DFT results

r²SCAN+rVV10 predicts that Ta2TeS3 (space group Imm2) has an average Ta Bader charge of 1.69 e, an average Te Bader charge of -0.41 e and an average S Bader charge of -0.99 e.

r²SCAN+rVV10 predicts that Li2RbBr2Cl (space group Cmcm, No. 63) has a valence-band separation Ev1 − Ev2 of 0.00 eV.

r2SCAN meta-GGA predicts that ZnAlSn (space group P4/nmm) has a volume per atom of 19.4 A^3/atom.

r2SCAN meta-GGA gives Cu2PuSi2 (space group I4/mmm, No. 139) (remark: metallic, and in good metals electrons carry most of the heat) a B/G of 1.46, a longitudinal acoustic velocity of 5.06 km/s, a speed of sound (transverse waves) of 3.03 km/s, an average sound speed v_avg of 3.35 km/s, a TD of 397 K and a minimum lattice contribution to the thermal conductivity of 0.98 W/(m K).